* InGaAs2 (100) (P-4m2) [zincblende (110)]/WSe2 (0001) (P63/mmc) stack, fit 2: r2SCAN+rVV10 separation work 0.275 J/m², shortest nearest-neighbor distance across the interface 3.44 Å, interfacial dipole 0.0671 eV